First-principles data

h-BN, pair made of a vacancy on the N sublattice and Mg on the B site, at the measured lattice, charge -2, atom: B with 2 N at 1.49 to 1.62 Å and 1 B at 1.86 Å, 1.2 Å from the defect by HSE06 ΔSCF on r2SCAN geometries (remark: such values missed their lab check, which had only other elements) -> core-level B 1s binding-energy shift (relative to the perfect crystal) -3.78 eV
(1̄11)-oriented monoclinic HfO₂ after surface hydroxylation (2.3 × 10¹⁴ terminal and 2.3 × 10¹⁴ bridging OH groups/cm²), N atom (bonded to 2 C and Si) of intact adsorbed SiH2(NMe2)2, adsorbed at an areal density of 0.76/nm² by PBEsol ΔSCF on r2SCAN+rVV10 geometries (remark: not checked against measurements; a bond of the surface opens) -> core-level N 1s binding-energy shift (relative to N bonded to 2 C and Si in gaseous SiH2(NMe2)2) -0.72 eV
gaseous MgCl(NiPr2), name: chloro(diisopropylamido)magnesium by binary-encounter-Bethe (BEB) theory on G0W0 levels//ωB97X-D3(BJ) (remark: this method missed its lab check) -> peak total electron-impact ionization cross section 26.3 Å²
4H-SiC (P63mc) with Tl on 6.25% of the C sites (3.0×10²¹ cm⁻³), periodic array of neutral dopants, site beside 4 Si (hexagonal), at the undoped r2SCAN lattice, site symmetry 3m, no spin-orbit coupling by HSE06 on r2SCAN geometries (remark: not checked against measurements; the structure may be peculiar to so small a cell; another form is close in energy, and other methods may prefer it; the conduction band edge is ill-defined) -> shift on doping of the lowest level into which the conduction band edge splits -3.211 eV, spectral weight of the lowest level into which the conduction band edge splits 10 %, shift on doping of the second-lowest level into which the conduction band edge splits 0.012 eV, spectral weight of the second-lowest level into which the conduction band edge splits 13 %, shift on doping of the third-lowest level into which the conduction band edge splits 0.277 eV, spectral weight of the third-lowest level into which the conduction band edge splits 33 %
F adsorbed on clean Au(111), coverage 20.6 nm⁻², reaction HF(g) → F(surface) + 1/2 H2(g), 0.87 nm² surface cell by RPBE//r2SCAN+rVV10 (remark: r2SCAN+rVV10 missed its lab check; a rebuilt layer, which a real surface needn't reach) -> mean reaction energy (from zero up to this coverage) 1.38 eV
O vacancy near the a-Al₂O₃/ZnO(112̄0) interface, 3-coordinated site (all Al) in amorphous Al₂O₃, 4.2 Å away from interface 1 by DFT-r2SCAN (remark: one site in one model; one charge is only metastable; a lower structure may be missing; the same calculation in HSE06 missed its lab check) -> transition level above valence band of ZnO (+2/0) 3.42 eV
hafnon (HfSiO₄), pair made of Y on the Hf site and F on the O site, lowest-energy configuration for each charge state by HSEsol (remark: the supercell may bias an open shell's anisotropy; not checked against measurements) -> slope of the formation energy with tensile biaxial strain in the (001) plane (charge +1, Fermi level at the valence band top) -197 meV/%, slope of the formation energy with tensile strain under uniaxial stress along [100] (charge +1, Fermi level at the valence band top, minimum over orientations) -126 meV/%, slope of the formation energy with tensile strain under uniaxial stress along [100] (charge +1, Fermi level at the valence band top, maximum over orientations) -60 meV/%
the reaction (EtCp)* → CH3CH2CCHCHCHCH* on Co/Si-terminated CoSi2(110) by harmonic transition-state theory on RPBE//rev-vdW-DF2 -> log10 of the forward rate constant in s⁻¹ (200 °C) 2.5, log10 of the forward rate constant in s⁻¹ (300 °C) 4.2, log10 of the forward rate constant in s⁻¹ (400 °C) 5.4, log10 of the backward rate constant in s⁻¹ (300 °C) 8.0
In–O scission reaction between H₃PO₄ and a water-solvated indium silicate cluster (In(OH)₂(H₂O)-OSi(OH)₃), 1 M etchant, 3 more waters treated explicitly, bond from the metal to the incoming group forms first by PBE0-D3(BJ)/SMD//B3LYP-D4 (remark: this method missed its lab check; the metal has fewer neighbors than in many solids, so may react far more easily than its film; the metal may hold too few waters; ωB97M-V's barriers on metals are below measured ones; forms with a further bridge, which can be much lower, were left out) -> Gibbs energy barrier at 25 °C (largest rise from the reactants or any minimum reached first) 52.9 kJ/mol, log10 of the Eyring rate per bond in s⁻¹ (25 °C, 1 mol/L of etchant) 3.5
amorphous ternary oxide containing gallium and zinc in a mole ratio of 5 to 1, O atom (bonded to 2 Ga and 1 Zn; 2.75 Å from the defect) at interstitial H (charge -1; as H on metal; nearest metals Ga at 1.7 Å, Zn at 1.7 Å, Ga at 3.0 Å, Ga at 3.1 Å and Ga at 3.2 Å) by HSE06 on r2SCAN geometries (remark: such values missed their lab check; a learned potential made the glass; usually not the lowest form at this charge; includes a lasting rearrangement of the glass) -> quadrupole coupling C_Q of ¹⁷O 5.12 MHz
In at the Σ7(111) twist GB in fcc Cu, 1 solute atom per 1.16 nm² by DFT-PBEsol (remark: the same calculation in r2SCAN missed its lab check) -> segregation energy from a substitutional site in bulk Cu (negative if bound) (most stable site) -0.27 eV
gas-phase dissociative electron attachment e⁻ + Zr(OMe)4(NHMe2) → Zr(OMe)4⁻ + HNMe2 by B2GP-PLYP-D3(BJ)//ωB97X-D3(BJ) (remark: not checked against measurements) -> thermochemical threshold energy at 0 K 1.37 eV
amorphous ternary oxide containing indium and gallium in a mole ratio of 1 to 1, O atom (bonded to 2 In and 2 Ga; to 1 In and 2 Ga without the defect; 3.36 Å from the defect) at interstitial H (charge -1; as H on metal; nearest metals Ga at 1.6 Å, In at 2.0 Å, Ga at 2.7 Å, In at 2.7 Å and Ga at 3.3 Å) by LAK on r2SCAN geometries (remark: such values missed their lab check; a learned potential made the glass; usually not the lowest form at this charge) -> quadrupole coupling C_Q of ¹⁷O 4.27 MHz
oxygen vacancy in 3:2:1 amorphous In-Ga-Zn oxide (In:Ga:Zn cation ratio), realization no. 3 of the 174-atom cell by HISS (remark: a learned potential made the glass; not checked against measurements) -> transition level below conduction band (+2/0, between each charge's most stable site) -0.09 eV
bare a-Al₂O₃ surface, C atom (bonded to 3 H and N; one of 2 alike) of intact adsorbed HNMe2, adsorbed at an areal density of 0.90/nm² by HSE06 ΔSCF on r2SCAN+rVV10 geometries (remark: one small patch, and a learned potential made the glass) -> core-level C 1s binding energy (from the vacuum level of the adsorbate-free surface, calibrated to one measured line) 292.35 eV
Er-doped orthorhombic Pbcn HfO₂ with 6.25% of cation sites doped and charge-compensating O vacancies on 1.56% of O sites, lattice-matched to the polar phase's (001) plane under -2% biaxial strain, own minimum-energy orientation, cation disorder from a single Hf₃₀Er₂O₆₃ SQS by DFT-PBEsol (remark: not checked against measurements) -> shortest edge of the pseudocubic cell 4.931 Å, middle edge of the pseudocubic cell 5.135 Å, longest edge of the pseudocubic cell 5.700 Å
H-terminated Ge(100)-(2×1) with one H per dimer atom, reaction Ge-H* + SiH(NMe2)3 → Ge-NMe2* + SiH2(NMe2)2 (ligand's swap with surface hydrogen), 1.28 nm² surface cell by rev-vdW-DF2//r2SCAN+rVV10 (remark: not checked against measurements) -> adsorption energy before reaction (negative if bound) -0.52 eV, reaction energy (from the separated reactants to the separated products) 0.55 eV, reaction energy (from the separated reactants to the separated products, at the best site found) 0.47 eV, reaction energy (from the separated reactants to the adsorbed products, before desorption) 0.09 eV, desorption energy of the gaseous product 0.46 eV
amorphous ternary oxide containing indium and gallium in a mole ratio of 3 to 1, In atom (bonded to 4 O; 3.96 Å from the defect) at an O vacancy with one H 3.2 Å away (charge -1; as H on metal; the missing O was bonded to 4 In; the metals nearest to the vacant site are In at 1.8 Å, In at 1.8 Å, In at 2.4 Å, In at 3.8 Å and In at 3.8 Å) by HSE06 on r2SCAN geometries (remark: such values missed their lab check, which had only other elements; a learned potential made the glass; metals trap two of the electrons, and in HSE06 such forms are almost never as stable as charge +1) -> quadrupole coupling C_Q of ¹¹⁵In 263 MHz
Ti(CH₃)₂* + H* → Ti(CH₃)* + CH₄* on Ti₅Si₃(0001) (Si/Ti termination) by rev-vdW-DF2 (remark: this method puts whole depositions too far uphill; the program warned about an electronic state) -> reaction energy (each species adsorbed separately) 1.28 eV
GaAs (F-43m), P on As's site at the Ga core of the Lomer edge dislocation, Burgers vector 1/2⟨110⟩, line along ⟨110⟩, glide plane (001), core structure: 5/7 ring, one defect per 16.0 Å of line by HSE06 on r2SCAN geometries (remark: the same calculation in r2SCAN missed its lab check in Si; the crystal between the cell's cores is strongly sheared) -> binding energy to the dislocation (positive if they attract, charge 0) 0.20 eV
ALD surface step N₂H₄* + I* → NH₂NH* + HI* on Mo(321) with 5.4 nm⁻² of preadsorbed I, surface cell area 1.11 nm² by rev-vdW-DF2 (remark: the layer rearranges into a higher form than its reference, and a lower one may exist) -> N-H distance in the transition state (breaking bond) 1.58 Å, H-I distance in the transition state (forming bond) 1.75 Å, magnitude of the transition state's imaginary frequency (rigid slab) 332 cm-1, net Bader charge on the adsorbate in the transition state -0.49 e, zero-point correction to the forward barrier -0.19 eV
metal-ferroelectric-metal stack of (001)-oriented P4mm PbZr₀.₅Ti₀.₅O₃ and Ir(001) electrodes at zero bias, 17 cation planes thick, ending in (Zr,Ti)O2, ordered alloy, fcc Ir strained to fit the film, abrupt single-domain model, planes counted from the interface that the polarization points away from by r2SCAN+rVV10 (remark: not checked against measurements) -> density of states at the Fermi level in cation plane 13 0.00045 per eV per cation, density of states at the Fermi level in cation plane 14 0.0019 per eV per cation, density of states at the Fermi level in cation plane 15 0.031 per eV per cation, density of states at the Fermi level in cation plane 16 0.034 per eV per cation, density of states at the Fermi level in cation plane 17 0.11 per eV per cation
monoclinic ZrO₂ (P2₁/c, #14), Ni on the Zr site, charge -1, spin 1/2, about C1 symmetry, nucleus: O with 1 Ni at 2.00 Å and 3 Zr at 2.18 to 2.30 Å, 2.0 Å from the atom with the most spin by r2SCAN on HSE06 geometries -> quadrupole coupling eQVzz/h of ¹⁷O -4.04 MHz, net spin on the atom (in its Voronoi cell) -0.033 electrons
V_Si near the interface of Al₂O₃ on the 4H polytype of SiC, (0001) face, 4.0 Å into the 4H-SiC from interface 2, the C face, (000-1), of 4H-SiC against Al2O3, at a site bonded to 4 C, Fermi level at the VBM of 4H-SiC, against Si by DFT-r2SCAN (remark: one site in one model; involves a charge that breaks a bond of the interface's own; a broken-symmetry spin state; not checked against measurements) -> formation energy (charge -1) 8.03 eV